| formula | system | theory | remark | in-plane surface stress τ in the direction of the 5.06 Å cell vector (positive in tension) [N/m] | surface stress perpendicular to the 5.06 Å cell edge (tensile positive) [N/m] | absolute shear surface stress along the 5.06 Å lattice vector [N/m] |
|---|---|---|---|---|---|---|
| free-standing ZrO2 slab (parent phase: polar orthorhombic Pca21, orientation: (100), cation layers: 2) | polar axis c, with 2 × (O replaced by 2 F) on each face per 26 Å² cell | r²SCAN+rVV10 | not checked against measurements | 0.46 | -0.36 | 0.59 |
| free-standing Hf0.5Zr0.5O2 slab (parent phase: polar orthorhombic Pca21, orientation: (010), cation layers: 2) | polar axis c, Hf and Zr in alternate planes, with 2 H2O taken up on each face per 27 Å² cell | r²SCAN+rVV10 | not checked against measurements | -0.95 | -1.70 | 0.10 |